Al₅Ag₂Ni [Pmm2], biaxially strained by -1.2% in the (001) plane; MACE-MPA-0 (machine-learned potential); energy relative to the unstrained cell: 1.401 meV/atom; mean in-plane stress, positive in tension: -1.182 GPa